{"compound": "sample 1 of the interface between amorphous Ti0.62(Si,Ge)0.38 and the underlying Si0.5Ge0.5 with S-for-Ge substitution in the film (site 10, adjacent to 8 Ti and 1 Si)", "method": "HSE06+SOC", "impurity segregation energy from the bulk [eV]": -3.40, "electron barrier height shift [eV]": 0.0126}
{"compound": "As for Si in plane 5 (site 3, with 4 Si as neighbours) at a contact of amorphous Ti0.50Si0.50 on Si, wide sample 3", "method": "a tunnelling model on r2SCAN (VASP, unrelaxed)", "decimal logarithm of the specific contact resistivity in ohm cm²": -9.49}
{"compound": "O on Ag(111) under +7.5% strain", "method": "r2SCAN (our DFT code, free layers: 2, k points: 12, layers: 4)", "adsorption energy of atomic oxygen at 1/4 monolayer coverage [eV]": -0.927, "ΔWF at 1/4 ML coverage [eV]": 0.95}
{"compound": "reaction in which AlH inserts into the bond between H3Si and PH2", "method": "OrbMol (a learned potential, on PBE0 structures)", "prereactive complex binding energy [kJ/mol]": 6.24, "insertion activation energy ΔE‡ [kJ/mol]": 126.33, "energy change of the reaction [kJ/mol]": -123.99}
{"compound": "oxygen on a monolayer of Mo on Ir on W(110) at -4.5% strain", "method": "PET-MAD (a learned potential)", "adsorption energy of atomic oxygen at 1/4 monolayer coverage [eV]": -5.27, "oxygen adsorption energy for the coverage step from 1/4 to 1/2 ML [eV]": -4.82, "adsorption energy of oxygen on increasing the coverage from 1/2 to 1 ML [eV]": -4.11, "ν(O–surface) at 1/4 ML coverage [cm-1]": 498}
{"compound": "amorphous Pt0.50Si0.50 contact to Si with Ga substituted for Si at film site 10 (neighbours: 5 Pt, sample 3)", "method": "r2SCAN (VASP, relaxed, datasets: semicore, force limit: 0.015)", "impurity segregation energy from the bulk [eV]": -0.985, "electron barrier height shift [eV]": 0.0144, "V_doped − V_undoped [Å³]": 0.774}
{"compound": "oxygen adsorbed on W(110) after dosing 30 L O2 at 400 K", "method": "kinetic Monte Carlo on r2SCAN (VASP)", "oxygen coverage θ_O [ML]": 0.47}
{"compound": "O on Ni(111)", "method": "the mean of r2SCAN and BEEF-vdW", "adsorption energy of atomic oxygen at 1/4 monolayer coverage [eV]": -2.38, "oxygen adsorption energy for the coverage step from 1/4 to 1/2 ML [eV]": -1.38, "adsorption energy of oxygen on increasing the coverage from 1/2 to 1 ML [eV]": 0.184, "ΔWF at 1/4 ML coverage [eV]": 0.91, "ν(O–surface) at 1/4 ML coverage [cm-1]": 510, "energy to exchange the top two layers with adsorbed oxygen [eV per atom]": 0.00}